compound, space group, functional, ρ [g/cm^3], formation energy ΔE_cp relative to the most competing phases [meV/atom], cohesive energy of the solid [eV/atom], DOS at E_F [per eV per atom]
TlMn2Cl6, Pc, r²SCAN, 3.83, 48, 3.19, 0.13
Ni3CuBe2Si2, P-4m2, r²SCAN, 6.50, 23, 4.74, 0.31